Calculated properties

With rVV10, we obtain for MgBi2F12 in P-1 (remark: doubtful) a m<sub>h</sub>* (harmonic average over directions) of 4.511 m_0.